Calculated properties

AlCuTe2 in P3m1 was studied in DFT (PBEsol), where its min. optical phonon freq. at Γ (imag. as negative) equals 33.00 cm⁻¹.
SiSn in Pmma (+0.75% equibiaxial strain in (001)) was studied in PET-MAD-S 1.6 (machine-learned potential) (remark: without LO-TO splitting), where its highest phonon wavenumber at q = 0 (without LO–TO splitting) equals 420 cm⁻¹.
Within DFT (PBE), BiCl4Cu in Cmmm is found to have a theoretical density of 4.235 g/cc, a mean nearest-neighbor separation of 2.619 Å, a lattice parameter a of 8.630 Å and a Cl-site bond distance averaged over the first neighbor shell of 2.619 Å.
Within r²SCAN+D3(BJ), C2S4Zn in P2_1/c (-0.5% [001] uniaxial strain) is found to have a lattice parameter a of 6.288 Å, a unit cell dimension b of 6.110 Å, a unit-cell parameter c of 7.541 Å, a theoretical density of 2.809 g/cc, a mean nearest-neighbor separation of 1.723 Å and a minimum distance from S to its nearest neighbors of 1.676 Å.
La2O6PbZr in R-3 was studied in DFT (PBEsol), where its θ_D from the mean sound velocity equals 334.3 K.
Within PET-OMAD-S (machine-learned potential), SnPb in Fm-3m is found to have a modulus of rigidity (Hill average) of 15.08 GPa, an isotropic Young's modulus in the Voigt–Reuss–Hill (VRH) scheme of 40.89 GPa, an elastic tensor component C11 of 109.1 GPa, an elastic tensor component C12 of 16.18 GPa, an elastic tensor component C44 of 5.39 GPa and a Hill-averaged Poisson ratio of 0.355.
ScZnAlO4 in R3m was studied in DFT-LDA, where its calculated minimum vertical band gap equals 2.582 eV.
Within MACE-MPA-0 (machine-learned potential), CN4Nb5 in P-6m2 (at 3 gigapascals) is found to have a volume of 11 Å^3/atom.
CNZr3 in R3c (+3% equibiaxial strain in (0001)) was studied in DFT (PBEsol) (remark: doubtful), where its strain energy E_s equals 30.50 meV atom⁻¹.
Within DFT (PBE), PtNi3Ge2Si2 in Pm (-0.5% biaxial strain in the (001) plane) is found to have a maximum distance from Si to its first-shell neighbors of 2.777 Å and a lattice strain perpendicular to the (001) planes of 0.605 %.
Within DFT (PBE), MnFe2Pt2Ni7 in Pmm2 is found to have a volume of 12 Å^3/atom.
Within DFT (PBEsol), Pb2S2SeSn in I4mm (under uniaxial strain of +1.5% in the [100] direction, other dimensions fixed) is found to have a strain energy E_s of 1.649 meV atom⁻¹ and a uniaxial stress (+ tensile, − compressive) of 1.395 GPa.
Al3As2P in Cmc2_1 was studied in DFT (PBEsol), where its min. optical phonon freq. at Γ (imag. as negative) equals 74.16 cm⁻¹, its mean high-frequency relative permittivity equals 9.157 and its mean long-wavelength refractive index equals 3.026.
O5SiZn3 in P4/nmm (+1% equibiaxial strain in (001)) was studied in DFT (PBE), where its calculated minimum vertical band gap equals 1.688 eV.
HfLaNO2 in I2_12_12_1 was studied in r2SCAN meta-GGA, where its lattice parameter a equals 5.844 Å, its unit cell dimension b equals 5.848 Å, its unit-cell parameter c equals 8.074 Å, its theoretical density equals 8.747 g/cc, its mean nearest-neighbor separation equals 2.169 Å and its minimum distance from O to its nearest neighbors equals 2.107 Å.
Within r2SCAN meta-GGA, N6Nb2Ti3V in Amm2 is found to have a ΔH_f of -1.6 eV per atom.
Within DFT (PBEsol), CSi9 in I-4 is found to have a volume of 18 Å^3/atom.
La2Mn2I in P-6m2 (+3% shear strain between [1-100] and [0001]) was studied in PET-OMAD-S (machine-learned potential), where its strain energy E_s equals 2.205 meV atom⁻¹ and its σ_shear equals 1.003 GPa.
LiMgCl2 in P4/mmm (at 10 GPa) was studied in DFT-LDA, where its density of states within about 0.2 eV of the Fermi energy equals 0.435 states/eV per atom and its Fermi velocity averaged over the Fermi surface equals 4.255 10⁵ m/s.
MnPtNi2 in Pmm2 (+2% biaxial strain in the (001) plane) was studied in DFT-LDA, where its density of states within about 0.2 eV of the Fermi energy equals 1.140 states/eV per atom, its Fermi velocity averaged over the Fermi surface equals 2.326 10⁵ m/s, its spin polarization near the Fermi level equals -13.38 % and its largest single-site spin moment (m_max) equals 3.347 μ_B.
As measured, ZnTe (F-43m) has a static permittivity of 10.4 (cubic, 300 K). ZnTe in F-43m was studied in DFT (PBE) (remark: doubtful), where its static k value equals 12.
NiCu2Ag in P4/mmm was studied in PET-OMat-S (machine-learned potential), where its min. optical phonon freq. at Γ (imag. as negative) equals 121.8 cm⁻¹.
Pb2F3Cl in R3m was studied in SevenNet-0 (machine-learned potential), where its volume equals 22 Å^3/atom.
C3Si2Sn in I-4m2 was studied in DFT-LDA, where its volume equals 12 Å^3/atom.